At the rev-vdW-DF2 level, LiAuTaCl₆ (R3) shows a volume of 23.0 Å³ per atom.

According to DFT (PBE), InGa₄P₅ (Imm2) (under uniaxial strain of +4.5% in the [100] direction) has a lattice constant a of 4.129 Å, a lattice constant b of 19.78 Å, a lattice constant c of 5.486 Å, a density of 4.067 g/cm³, a mean distance to the nearest neighbour of 2.403 Å and a shortest distance from P to its first shell of neighbours of 2.382 Å.

At the DFT (PBEsol) level, Fe₅Ni (P-6m2) (at the lattice parameters of Ru₅Ni) (remark: doubtful) shows a mean distance to the nearest neighbour of 2.551 Å.

According to WC, Ge2STe (Pm) (+4.5% shear strain between [001] and [010]) has a computed band gap of 0.00 eV.

According to TPSS, In2GaAsSb2 (C2) (C2 order with 56% unlike pairs) (remark: doubtful: it includes the strain energy of another functional's geometry) has a formation energy of 0.02 eV per atom.

At the RPBE level, Ti₂SiGe (C2/m) shows a volume of 16.0 Å³ per atom.

At the MACE-MPA-0 (machine-learned potential) level, BaMgOS (Cmcm) shows a formation energy of -2.22 eV per atom.

According to DFT (PBE), SrPbSc4O8 (Amm2) has a density of 5.475 g/cm³, a mean distance to the nearest neighbour of 2.157 Å, a lattice constant a of 10.77 Å, a lattice constant b of 3.216 Å, a lattice constant c of 10.55 Å and a mean distance from the Sc site to its 6 nearest neighbours of 2.166 Å.

According to DFT (LDA), SnGeSi₄ (C222₁) has a hole mass (harmonic mean over directions) of 0.155 m_e.

According to HSE03, BiSbTe₃ (R3m) has a computed smallest direct gap of 0.315 eV.

According to DFT (r2SCAN), MnPTe₃ (C2) (remark: doubtful: it includes the strain energy of another functional's geometry) has a formation energy of -0.07 eV per atom.

According to AM05, LiLaSb₂O₇ (I-4m2) (remark: doubtful: it includes the strain energy of another functional's geometry) has a formation energy of -1.90 eV per atom.

According to DFT (PBEsol), FeRhPtAl (Pmmm) has a longest distance from Rh to its first shell of neighbours of 2.825 Å.

At the PET-OMat-S (machine-learned potential) level, a two-dimensional (2D) nanosheet of Ga₄Te₂SeS (in-plane εxx = εyy = +1.2%) shows an energy relative to the unstrained cell of 2.287 meV/atom and a mean in-plane stress, positive in tension of 0.886 N/m.

According to CHGNet 0.3.0 (machine-learned potential), MnCoS₂ (R-3m) (under uniaxial strain of -2% in the [0001] direction) has a volume of 14.0 Å³ per atom.

At the DFT (PBE) level, a two-dimensional (2D) nanosheet of CrPS₄ (remark: doubtful: it includes the strain energy of another functional's geometry) shows a formation energy of -0.44 eV per atom.

According to DFT (PBE), CO₂ (P6₃22) (remark: doubtful: it includes the strain energy of another functional's geometry) has a formation energy of -0.65 eV per atom.

At the DFT (PBEsol) level, PbCl2-type BaF₂ (remark: doubtful) shows an electron effective mass of 0.79 electron masses.

At the r2SCAN+rVV10 level, Ir₃Co₇ (P3m1) shows a density of states within about 0.2 eV of the Fermi level of 0.861 states/eV per atom, a spin polarisation near the Fermi level of -37.52 % and a largest spin moment on one atom of 2.030 μB.

At the DFT (PBEsol) level, CoBi₂FeO₆ (C2/m) shows a mean distance from the Co site to its 6 nearest neighbours of 1.906 Å.

At the PET-OMat-S (machine-learned potential) level, Fe₂Co₂BC (Pm) shows a volume of 9.6 Å³ per atom.

At the DFT (PBE) level, SrTl (Pm-3m) shows a lattice constant a of 4.116 Å. Measurements on it find a = 4.032 Å (CsCl type (B2), X-ray diffraction).

According to DFT (LDA), Cr₅B₂Si (I4/mcm) has a density of states within about 0.4 eV of the Fermi level of 1.001 states/eV per atom.

According to DFT (PBE), PbTiO2Se (P4/mmm) has a lowest optical phonon at the zone centre (negative if imaginary) of -386.3 cm⁻¹.

At the SCAN level, WMo (R-3m) shows a density of states within about 0.2 eV of the Fermi level of 0.697 states/eV per atom.

At the PET-OMat-S (machine-learned potential) level, TaIrCo₂ (P4/mmm) (shear strain of +1.12% between the [110] and [001] directions) shows a lowest optical phonon at the zone centre (negative if imaginary) of 120.0 cm⁻¹.

At the SevenNet-0 (machine-learned potential) level, MoP₂ (C2/m) (remark: without LO-TO splitting) shows a highest zone-center phonon of 350 cm⁻¹.

At the GFN1-xTB (tight binding) level, Ti₄CN₃ (C2/m) (remark: without LO-TO splitting) shows a highest zone-center phonon of 538 cm⁻¹.

At the PET-OMat-S (machine-learned potential) level, Ga2PAs (P3m1) (-3% biaxial strain in the (10-10) plane) (remark: without LO-TO splitting) shows a highest zone-center phonon of 357 cm⁻¹.

According to rVV10, NbSnTe₄ (P3m1) (+1.5% (0001) biaxial strain) has a density of states within about 0.2 eV of the Fermi level of 0.879 states/eV per atom, an energy relative to the unstrained cell of 2.979 meV/atom and a mean in-plane stress, positive in tension of 0.978 GPa.

At the DFT (LDA) level, Se (Pbam) (remark: doubtful) shows a density of states within about 0.2 eV of the Fermi level of 0.521 states/eV per atom and a mean Fermi velocity of 8.384 10⁵ m/s.

At the GFN1-xTB (tight binding) level, HfTi₃V₂N₆ (Pmm2) shows a bulk modulus of 230 GPa.